DFT results

* Mg2GeZn2O5 (space group R3m, #160): hybrid DFT (HSE06) formation enthalpy -1.74 eV/atom
* VW (space group Pm-3m): PBEsol+SOC formation enthalpy -0.07 eV/atom
* manganese rhenium iron boride (Mn2ReFeB4) (space group Pm, #6): AM05 (remark: doubtful: it includes the strain energy of another functional's geometry) formation enthalpy -0.44 eV/atom
* AuIn (space group P-1): PET-OMAD-S (machine-learned potential) formation enthalpy -0.19 eV/atom; vs experiment: AuIn (phase not stated): formation enthalpy = -10.8 kcal/mol (298.15 K)
* lithium nickel telluride (LiNiTe2) (space group R-3m, #166): DFT (PBEsol) formation enthalpy -0.40 eV/atom
* Ta3Mo3Al2C4 (space group P-3m1): DFT (PBEsol) formation enthalpy -0.37 eV/atom
* Cd2Pb2SSe3 (space group P3m1, #156): DFT (r2SCAN) formation enthalpy -0.60 eV/atom
* MgMn2O3 (space group C2/m): hybrid DFT (HSE06) formation enthalpy -2.18 eV/atom
* AsTe2 (space group C2/m): DFT (r2SCAN) formation enthalpy 0.06 eV/atom
* indium gallium aluminum nitride (InGa3AlN5) (space group Imm2, #44): DFT (PBEsol) formation enthalpy -0.60 eV/atom
* V3Fe (space group Pm-3n): hybrid DFT (HSE06) formation enthalpy 0.15 eV/atom
* scandium indium aluminum nitride (Sc2In3AlN6) (space group C2/m, #12): r²SCAN+D3(BJ) formation enthalpy -0.92 eV/atom